DFT results

When BaCuAuF6 (C2, No. 5) is calculated with PBEsol (remark: without LO-TO splitting), the highest Γ-point phonon frequency is 542 cm⁻¹.

When TaW2Mo5 (I4/mmm, No. 139) is calculated with r²SCAN, the volume is 16.0 Å³/atom.

When MnCo2Al (Fm-3m, No. 225) (-0.8% biaxial strain in the (001) plane) is calculated with MACE-MPA-0 (machine-learned potential), the volume is 11.6 Å³/atom.

We ran TPSS on Au6SnSb (Fm-3m) and found that its volume is 19.1 Å³/atom.

We ran PBEsol on Sn4SiGe3 (Cm) (+0.5% uniaxial strain along [001]) (remark: without LO-TO splitting) and found that its highest Γ-point phonon frequency is 350 cm⁻¹.

We ran PBEsol on Ba2RuRhGe2 (P-4m2) (-0.5% uniaxial strain along [100]) and found that its minimum optical phonon frequency ω_min at the Γ point (imaginary modes negative) is 71.75 cm⁻¹.

When MgCd3SeTe2S (Pm) is calculated with PBEsol+D3, the theoretical band gap E_g is 0.43 eV.

We ran r²SCAN on YScIn2N4 (R3m, No. 160) (-3% uniaxial strain along [0001]) and found that its theoretical minimum direct energy gap is 1.994 eV.

When TiTa2Nb3N6 (P3m1) is calculated with WC, the average DOS within approximately ±0.4 eV of the Fermi level is 0.306 states/eV per atom.

When Zr4AuInN2 (P-6m2) is calculated with LDA, the volume is 16.3 Å³/atom.

We ran r²SCAN on SrSbAs2 (C2/m, No. 12) (remark: doubtful: the gap is so narrow that the bands may be inverted) and found that its m_e* is 0.31 m0.

We ran r²SCAN on WRuN (C2/m, No. 12) and found that its Ru-site bond length averaged over the 3 nearest neighbours is 2.174 Å.